Computed values

| crystal | system | functional | remark | result |
|---|---|---|---|---|
| a parallel bilayer of MoSe2 with its upper layer shifted 5/12 of the cell's long diagonal from AbA AbA stacking | at -4% biaxial strain, sites lettered from the bottom, anions in capitals, AbA BcB is at 1/3 | r2SCAN+rVV10 | not checked against measurements | relative energy with respect to AbA BcB stacking 7.07 meV per unit cell; interlayer spacing d (between the facing atomic planes) 3.382 Å; ΔV (top vacuum − bottom vacuum) -22.1 mV |
| bilayer of H-WSTe (S-W-Te from the bottom) on WSe2 in AbA AbA stacking | sites lettered from the bottom, anions in capitals, strained to a common lattice | optB86b-vdW | not checked against measurements; sensitive to the choice of valence shells | relative energy with respect to AbA BcB stacking 80.96 meV per unit cell; interlayer spacing d (between the facing atomic planes) 3.701 Å |